{"formula": "W substituting for Al at the Σ5 (310)[001] symmetric tilt grain boundary in RhAl with the CsCl structure", "case": "one segregated atom for every 0.84 nm² of boundary", "xc": "DFT (PBEsol)", "remark": "not checked against measurements", "ΔW_sep per solute atom (Rice-Wang), as-cleaved solute site, negative for embrittlement [eV]": 0.68}
{"formula": "F at the coincidence boundary between Rh (111) and Ti (0001)", "case": "one solute atom per 1.00 nm², with Ti strained 1.6% and 1.6% to fit a 16:13 surface-cell match at 13.9° rotation", "xc": "DFT (r2SCAN)", "remark": "this method missed its lab check; an idealized interface, with no sites tried inside the Ti; a lower structure may exist; the conductor would break within itself first", "Rice-Wang change in work of separation per solute atom, solute on the Ti fracture surface (negative if embrittling) [eV]": -2.19, "segregation-induced change in ideal work of fracture per unit area, solute ending up on the Ti fracture surface [J/m²]": -0.35}
{"formula": "Al at the coincidence interface of Ir(111) with Ti-terminated TiN(111)", "case": "one solute atom per 1.02 nm², matched at 16:13 surface cells, rotated by 13.9°, TiN strained by 0.8% and 0.8%", "xc": "RPBE", "remark": "the same calculation in r2SCAN missed its lab check; an idealized interface, with no sites tried inside the TiN; the conductor would break within itself first", "change in Griffith work of interfacial separation per solute atom (Rice-Wang, negative if embrittling), solute on the TiN fracture surface [eV]": 1.57}
{"formula": "B-for-Si substitution at the Σ11 (113)[1-10] symmetric tilt grain boundary in cubic fluorite-type NiSi2", "case": "one segregated atom for every 0.72 nm² of boundary", "xc": "RPBE", "remark": "not checked against measurements", "change in ideal work of separation per segregant atom, Rice-Wang thermodynamic model, segregant at its most favourable site on either fracture surface (negative if embrittling) [eV]": 0.58}
{"formula": "Si substituting for Cu at the metastable form of the Σ5 (310)[001] symmetric tilt grain boundary in θ-CuAl2", "case": "one solute atom per 0.91 nm²", "xc": "DFT (r2SCAN)", "remark": "not checked against measurements", "change in ideal work of separation per segregant atom, Rice-Wang thermodynamic model, segregant at its most favourable site on either fracture surface (negative if embrittling) [eV]": -0.86, "ΔW_sep per unit area with the solute on its preferred fracture surface, at the most stable site [J/m²]": -0.15, "ΔE_seg,surf vs substitutional site in bulk CuAl2, most stable site on either fracture surface, negative if bound [eV]": -0.97}
{"formula": "Mn solute at the (11-21)[1-100] symmetrical tilt grain boundary in hcp Ru", "case": "one segregated atom for every 0.84 nm² of boundary", "xc": "DFT (r2SCAN)", "remark": "only its sign was checked against measurements; the host has moments that may be an artifact", "change in ideal work of separation per segregant atom, Rice-Wang thermodynamic model, segregant at its most favourable site on either fracture surface (negative if embrittling) [eV]": -0.82, "ΔW_sep per unit area with the solute on its preferred fracture surface, at the most stable site [J/m²]": -0.16}
{"formula": "Sc at the Σ11 (113)[1-10] symmetric tilt grain boundary in fcc Ir", "case": "one solute atom per 0.86 nm²", "xc": "DFT (r2SCAN)", "remark": "only its sign was checked against measurements", "change in ideal work of separation per segregant atom, Rice-Wang thermodynamic model, segregant at its most favourable site on either fracture surface (negative if embrittling) [eV]": -0.66, "ΔW_sep per unit area with the solute on its preferred fracture surface, at the most stable site [J/m²]": -0.12}
{"formula": "W substituting for Si at the Σ11 (113)[1-10] symmetric tilt grain boundary in fluorite CoSi2", "case": "one solute atom per 0.94 nm²", "xc": "DFT (r2SCAN)", "remark": "not checked against measurements; the host has moments that may be an artifact; the fracture surfaces are metastable", "change in ideal work of separation per segregant atom, Rice-Wang thermodynamic model, segregant at its most favourable site on either fracture surface (negative if embrittling) [eV]": -0.30, "ΔW_sep per unit area with the solute on its preferred fracture surface, at the most stable site [J/m²]": -0.05, "ΔE_seg,surf vs substitutional site in bulk CoSi2, most stable site on either fracture surface, negative if bound [eV]": -0.57}
{"formula": "C at the Σ13 (431)[-111] symmetric tilt grain boundary in fcc Cu", "case": "one segregated atom for every 0.98 nm² of boundary", "xc": "RPBE", "remark": "only its sign in r2SCAN was checked against measurements", "ΔW_sep per solute atom (Rice-Wang), as-cleaved solute site, negative for embrittlement [eV]": 0.26}
{"formula": "titanium at the coincidence interface joining the (111) face of copper to the tantalum-terminated (0001) face of trigonal Ta2N", "case": "areal solute density 1/0.72 nm⁻², commensurate 13:9 surface cells, θ = 13.9°, ε(Ta2N) = -1.2%, -1.2%", "xc": "DFT (PBEsol)", "remark": "the same calculation in r2SCAN missed its lab check; an idealized interface, with no sites tried inside the Ta2N; the conductor would break within itself first", "change in Griffith work of interfacial separation per solute atom (Rice-Wang, negative if embrittling), solute on the Ta2N fracture surface [eV]": 0.57}
{"formula": "interstitial C at the MoSi2(110)/TaN(0001) coincidence interface (tetragonal MoSi2, N-terminated WC-type TaN)", "case": "areal solute density 1/0.71 nm⁻², commensurate 4:9 surface cells, θ = 0.1°, ε(TaN) = 2.8%, 2.5%", "xc": "DFT (PBEsol)", "remark": "the same calculation in r2SCAN missed its lab check; an idealized interface, with no sites tried inside the TaN; the fracture surfaces are metastable", "change in Griffith work of interfacial separation per solute atom (Rice-Wang, negative if embrittling), solute on the MoSi2 fracture surface [eV]": -0.21}
{"formula": "interstitial O atom at the Σ5 (210)[001] symmetric tilt boundary of L1₂ Al3Sc", "case": "one segregated atom for every 1.12 nm² of boundary", "xc": "DFT (r2SCAN)", "remark": "not checked against measurements", "change in ideal work of separation per segregant atom, Rice-Wang thermodynamic model, segregant at its most favourable site on either fracture surface (negative if embrittling) [eV]": -0.79, "ΔW_sep per unit area with the solute on its preferred fracture surface, at the most stable site [J/m²]": -0.11, "free surface segregation energy E_seg (bulk Al3Sc interstitial reference, solute in its lowest-energy site on either fracture surface, exothermic negative) [eV]": -1.51}